First-principles data

decomposition of CH3OH* to CH2OH* + H* on the (0001) surface of ruthenium precovered with ethylbenzene at 1.3 molecules per square nanometer, 1.59 nm² cell, PhEt: ethylbenzene by rev-vdW-DF2 (remark: this method missed its lab check on clean surfaces' barriers; the clean surface's cell may differ in width) => energy of the transition state less that on the clean surface, both relative to the gas 0.24 eV